| formula | space group | case | functional | remark | total magnetic moment per atom [Bohr magnetons per atom] | observed |
|---|---|---|---|---|---|---|
| epsilon-Fe$_3$Ge | - | -1.2% biaxial strain in the (0001) plane | LDA+SOC | - | 1.33 | unstrained Fe3Ge (Ni3Sn type (D019), P63/mmc): saturation moment per atom = 1.65 μB (extrapolated to 0 K) |
| NiMoF6 | R-3 | - | vdW-DF2 | - | 0.00 | - |
| RhCo$_3$Ni$_2$Ga$_6$ | I4/mmm, tetragonal | on the lattice of RhCo3Ni2Al6 | HSE06 | doubtful | 0.37 | - |
| Co$_6$PtGe$_4$ | P3m1, trigonal | - | HSE12 | - | 0.93 | - |